Computed values

As$_2$CaFe$_2$N$_6$Nb$_2$SSr$_2$Y$_2$ (space group I4/mmm, no. 139) | r2SCAN | magnetic moment per atom: 0.00 μ_B/atom
YCr (space group Pbcm) | r2SCAN | largest atomic magnetic moment: 3.28 μ_B | magnetic polarization J: 0.03 T | absolute value of the spin polarization at E$_F$: 4 %
Eu(SH)Br (space group P63mc) | r²SCAN+rVV10 | rigidity modulus: 6 GPa | modulus of elasticity: 16 GPa
Au$_3$RhSb$_2$ (space group Pm, no. 6) | r²SCAN+rVV10 | magnetic moment per atom: 0.00 μ_B/atom
CoMoP$_5$Pd$_3$ (space group P2$_1$/m, no. 11) | r²SCAN+rVV10 | density: 7.37 g/cm³ | ΔE vs. competing phases: 97 meV atom⁻¹ | E$_{coh}$: 4.67 eV/atom | Fermi-level density of states: 0.20 per eV per atom
MoSi (space group P2$_1$3, no. 198) | r2SCAN | magnetic moment per atom: 0.00 μ_B/atom
IrSbTe$_4$ (space group P1, no. 1) | r²SCAN+rVV10 | volume per atom: 28.3 Å³ per atom
MnHBO4 (space group P21) | a learned potential, on a structure that the potential relaxed and DFT didn't | V$_{MLIP}$ (MLIP-relaxed geometry, not DFT-relaxed): 7.64 Å³ per atom | energy of formation ΔE$_f$ from a machine-learned interatomic potential at the geometry optimized with that potential rather than DFT: -1.868 eV/atom | MLP-predicted formation energy with respect to competing phases for a structure relaxed by the MLP only, without DFT: 130 meV atom⁻¹
Ca$_3$Ru (space group Cmmm, no. 65) | r2SCAN | enthalpy of formation: 0.13 eV/atom
B$_6$Nb$_2$O$_6$Sc$_7$ (space group P$\bar{3}$m1, no. 164) | r2SCAN | bulk modulus B$_0$: 213 GPa
O$_3$ScTi (space group R$\bar{3}$, no. 148) | r2SCAN | volume per atom: 11.1 Å³ per atom
Fe$_3$La$_3$V$_4$ (space group P4/nmm, no. 129) | r2SCAN | enthalpy of formation: 0.11 eV/atom
perovskite-type rubidium niobate (space group Amm2, no. 38) | HSE06 | calculated lowest direct bandgap: 4.66 eV
AgO$_5$SmU (space group Cc, no. 9) | r2SCAN | volume per atom: 15.7 Å³ per atom
Ge$_3$InN$_3$ (space group Pm, no. 6) | r2SCAN | magnetic moment per atom: 0.00 μ_B/atom
CoFe$_3$In$_3$O$_{12}$Sn (space group R3, no. 146) | r²SCAN+U | enthalpy of formation: -1.75 eV/atom
CeClI (space group P6$_3$mc, no. 186) | r²SCAN+U (remark: the magnetic order is undecided) | magnetic moment per atom: 0.00 μ_B/atom
F$_7$H$_7$N$_2$Nd$_4$Sr$_4$ (space group F$\bar{4}$3m, no. 216) | HSE06 (remark: 4f levels left out) | calculated lowest direct bandgap: 2.69 eV | calculated electronic band gap E$_g$ with SOC included: 2.52 eV
CoN$_4$TaZn$_3$ (space group P$\bar{4}$2m, no. 111) | r2SCAN | volume per atom: 12.3 Å³ per atom
GaO$_4$V$_2$ (space group Cm, no. 8) | r²SCAN+U | bulk modulus B$_0$: 207 GPa
CaCoMgS$_4$Sn (space group P2$_1$/m, no. 11) | r2SCAN | volume per atom: 22.9 Å³ per atom
AsB$_2$Cr$_5$ (space group I4/mcm, no. 140) | r2SCAN | enthalpy of formation: -0.21 eV/atom
BaF$_6$MgV (space group P2/m, no. 10) | r²SCAN+U | volume per atom: 14.4 Å³ per atom
Ru$_{27}$Si$_{26}$W (space group Pm$\bar{3}$m, no. 221) | r2SCAN | magnetic moment per atom: 0.00 μ_B/atom
B$_2$F$_{10}$O$_{24}$P$_8$Zr$_3$ (space group P$\bar{1}$, no. 2) | r²SCAN+rVV10 | magnetic moment per atom: 0.00 μ_B/atom
AuCa (space group Cmcm, no. 63) | r2SCAN | density: 7.81 g/cm³ | ΔE vs. competing phases: -43 meV atom⁻¹ | E$_{coh}$: 3.60 eV/atom | Fermi-level density of states: 0.63 per eV per atom
NH$_4$Cu$_2$F$_5$·NH$_3$ (space group Cc, no. 9), (0 0 1) slab | r²SCAN+rVV10 (remark: perhaps lowered by a distortion) | surface energy: 0.42 J m⁻²
Cr$_2$LaN$_6$Th$_2$ (space group I4/mmm, no. 139), (1 0 5) slab | PBEsol | surface energy: 1.58 J m⁻²
CsF$_{13}$Zr$_3$ (space group P6$_3$mc, no. 186), (0001) slab | r2SCAN | surface energy: 0.14 J m⁻²
nickel orthotitanate (space group Cmmm, no. 65) | HSE06 | average altermagnetic spin splitting (HSE06): 0.073 eV
C$_7$Mg$_6$Na$_2$O$_{21}$ (space group P$\bar{3}$, no. 147) | HSE06 | enthalpy of formation: -2.05 eV/atom
Se$_{18}$Si$_4$V$_7$ (space group C2/m, no. 12) | r²SCAN+rVV10 (remark: the magnetic order is undecided) | magnetic moment per atom: 0.31 μ_B/atom